crystal & space group & case & theory & remark & result \\
\hline
HfO2 & Pca21 & Er on Hf's site & r2SCAN with HSE06 band edges & - & ZPL energy for electron capture by the 0 charge state 5.28 eV; relaxation energy E_rel (electron capture, initial charge 0) 1.09 eV; mean energy of the phonons coupled to electron capture by a center of charge 0 51 meV; lower bound on the Huang–Rhys factor S for electron capture in charge state 0 21.3; classical barrier for nonradiative electron capture in the 0 charge state 4.03 eV; emission peak energy for radiative electron capture in charge state 0 4.19 eV \\
Si & - & (Li_i–Va_Si) defect complex & HSE06 & another spin is within 0.1 eV & total magnetization for charge state q = +1 2 μB \\
Sr6ZrO8 & Fm-3m & paired Sr-on-Zr and Zr-on-Sr antisites, charge: 0 & r²SCAN & - & formation energy of a close antisite pair 2.39 eV \\
c-In2O3 & - & (N_O–Ge_In) defect complex & HSE06 & the host may rearrange around Ge_In–N_O(+5); Ge_In–N_O(+5) may not be converged & total magnetization for charge state q = +5 1 μB \\
SrTiO3 & R-3c & interstitial H, in the growth that favours it most & r2SCAN with HSE06 band edges & By its imaginary polar vibration the perfect crystal would distort at 0 K, and these numbers are for the undistorted form & formation energy ΔEf with the Fermi level at the center of the bandgap 0.48 eV \\
Y2PdCuAl4 & Amm2 & (102) surface, ending in Y over Al and CuAl and, on the other side, ending in Y over Al and PdAl & r²SCAN & - & γ_avg 1.46 J/m2; tensile surface stress averaged over both faces and all in-plane directions 2.1 N/m \\
MgCdTe2 & R3m & In on Cd's site & DD-RSH-CAM & further charges may be stable & (+/−) CTL above the VBM 2.34 eV; (+/−) CTL below the CBM 0.43 eV \\
Ba2HfO4 & I4/mmm & Sm_Ba center & r2SCAN with HSE06 band edges & further charges may be stable & number of unpaired electrons outside 4f shells in charge state +1 0.00; number of unpaired electrons outside 4f shells in charge state 0 1 \\
wurtzite MgTe & P63mc & interstitial Mg & HSE06 & - & (2+/+) CTL above the VBM 2.07 eV; (2+/+) CTL below the CBM 1.30 eV; (+/0) CTL above the VBM 2.60 eV; (+/0) CTL below the CBM 0.77 eV \\
CuAu-ordered Ga2AsP & - & O_P center & DD-RSH-CAM & - & (+/0) CTL above the VBM 1.08 eV; (+/0) CTL below the CBM 0.83 eV; (0/−) CTL above the VBM 1.09 eV; (0/−) CTL below the CBM 0.82 eV \\
Pd5BiSe2 & I4/mmm & - & r2SCAN+rVV10 & - & lattice strain on going from bulk to free-standing monolayer 0.0 %; interlayer distance in the bulk crystal 8.74 Å; shortest interlayer contact 3.62 Å \\
In2Te5(I) & Cc & In vacancy, site 4a at 0.01 0.38 0.17, in the growth that favours it most & r2SCAN+rVV10 with HSE06 band edges & - & formation energy ΔEf with the Fermi level at the center of the bandgap 1.15 eV \\
(010) Cu3Co(PO4)4 surface & Pm & 2 O termination above CuCoP2O4 and, on the other side, 2 O termination above Cu2P2O4 & r²SCAN & - & γ_avg 0.48 J/m2; tensile surface stress averaged over both faces and all in-plane directions 1.6 N/m \\
CaMnBi2 & P4/nmm & (001) surface, ending in half a plane of Bi over Ca & r2SCAN+rVV10 & - & γ_surf 0.88 J/m2 \\
SrZn2(AsO4)2 & P2_1/c & Al_Zn center, at (0.08, 0.69, 0.05) on a 4e lattice site & DD-RSH-CAM & - & (+/−) CTL above the VBM 6.56 eV; (+/−) CTL below the CBM 1.14 eV \\
(21-34) Ca3RuO6 surface & R-3 & Ca3O6 termination above 2 Ru & r²SCAN & - & WF 4.77 eV \\
BaTe3 & P-42_1m & I_Te center, at (0.2, 0.7, 0.5) on a 4e lattice site & r2SCAN+rVV10 with HSE06 band edges & further charges may be stable & (+/0) CTL above the VBM 1.04 eV; (+/0) CTL below the CBM 0.45 eV \\
Co2MnGe0.5Ga0.5 & Fm-3m & random alloy & r²SCAN & - & volume 11.4 Å³/atom \\
Ba2AgSb & Fm-3m & Te_Sb center & DD-RSH-CAM & - & (+/0) CTL above the VBM 0.34 eV; (+/0) CTL below the CBM 0.00 eV \\
Bi2In2Te5 & P-3m1 & - & r2SCAN+rVV10 & - & layer exfoliation energy 20.5 meV Å⁻²; E_exf per atom 37 meV atom⁻¹; monolayer density of states at the Fermi level 0.52 per eV per atom; monolayer WF 5.00 eV; layer height h from lowest to highest nucleus 15.01 Å \\
Cu2Al2SeS3 & C2 & F_S center, 4c site (0.25, 0.27, 0.74) & r2SCAN with HSE06 band edges & - & (+/−) CTL above the VBM 2.07 eV; (+/−) CTL below the CBM 0.78 eV \\
Sr2Bi2O2Se3 & C2/m & F_O center & r2SCAN with HSE06 band edges & - & (+/−) CTL above the VBM 1.39 eV; (+/−) CTL below the CBM 0.30 eV \\
Tl2(SeO3)3 & P2_1/c & - & r2SCAN+rVV10 & - & layer height h from lowest to highest nucleus 7.74 Å; interlayer distance in the bulk crystal 8.29 Å; shortest interlayer contact 2.89 Å \\
Si2N2O & - & migration of the K interstitial, orthorhombic, q = +1 & r²SCAN & this method missed its lab check & migration barrier along [0 0 1] 0.91 eV \\
fluorite CaF2 & - & (H_i–Va_Ca) defect complex & HSE06 & the host may rearrange around v_Ca–H_i(+1); the host may rearrange around v_Ca(0) & pairing energy for Va_Ca (q = 0) + H_i (q = +1) ⇌ (Va_Ca–H_i) (q = +1) (positive means attraction) 1.35 eV \\
Sr2MgWO6 & I4/m & (100) surface, ending in O over O, from the bulk band edges & HSE06 & - & conduction band minimum below the vacuum level 2.81 eV \\
Sr3Ga3Ge2SbO14 & P321 & neutral O vacancy, site 2d at 1/3 2/3 0.81, O-rich & r²SCAN & - & ΔEf without atomic relaxation 4.14 eV; ΔM_net 0.0 μB \\
LaAgOTe & P4/nmm & O_Te center, growth conditions giving the lowest defect formation energy & r2SCAN with HSE06 band edges & - & formation energy ΔEf with the Fermi level at the center of the bandgap 1.18 eV \\
(10-1) Ca3Ge2P4 surface & P2_1/c & Ge termination above GeP, from the bulk band edges & r²SCAN & - & ionization potential 4.21 eV \\
Cu2ZrS3 & P21/m & - & r2SCAN+rVV10 & - & calculated Eg 0.69 eV \\
zircon-type HfSiO4 & - & (Va_O–Y_Hf) defect complex & HSE06 & - & (+/−) CTL above the VBM 3.66 eV; (+/−) CTL below the CBM 3.58 eV; (−/2−) CTL above the VBM 6.92 eV; (−/2−) CTL below the CBM 0.32 eV; (2−/3−) CTL above the VBM 7.09 eV; (2−/3−) CTL below the CBM 0.15 eV \\
Eu3NbO6 & P2_1/c & - & r²SCAN & - & calculated lowest direct bandgap 0.07 eV \\